[r2SCAN] Mg6Rh2Pd (P-3m1): mean net atomic charge of Mg from Bader analysis = 1.49 e, mean net atomic charge of Rh from Bader analysis = -3.51 e, mean net atomic charge of Pd from Bader analysis = -1.92 e
[r2SCAN] TiVCAs (P-6m2): mean net atomic charge of Ti from Bader analysis = 1.58 e, mean net atomic charge of V from Bader analysis = 1.35 e, mean net atomic charge of C from Bader analysis = -1.88 e, mean net atomic charge of As from Bader analysis = -1.05 e
[r2SCAN] BaPdZn3 (Cmcm): mean net atomic charge of Ba from Bader analysis = 1.13 e, mean net atomic charge of Pd from Bader analysis = -0.71 e, mean net atomic charge of Zn from Bader analysis = -0.14 e
[r2SCAN] Ni3B (I-4): mean net atomic charge of Ni from Bader analysis = 0.08 e, mean net atomic charge of B from Bader analysis = -0.24 e
[r2SCAN] MoO3 (P63): mean net atomic charge of Mo from Bader analysis = 2.84 e, mean net atomic charge of O from Bader analysis = -0.95 e
[r2SCAN] Ga2RuSc2 (C2/m): mean net atomic charge of Sc from Bader analysis = 1.51 e, mean net atomic charge of Ru from Bader analysis = -1.48 e, mean net atomic charge of Ga from Bader analysis = -0.77 e
[r2SCAN] pseudobrookite-type O5Sc2Ti: mean net atomic charge of Sc from Bader analysis = 2.10 e, mean net atomic charge of Ti from Bader analysis = 2.35 e, mean net atomic charge of O from Bader analysis = -1.31 e
[r2SCAN] BaIr2Sn2 (I4/mmm): mean net atomic charge of Ba from Bader analysis = 1.29 e, mean net atomic charge of Ir from Bader analysis = -0.93 e, mean net atomic charge of Sn from Bader analysis = 0.29 e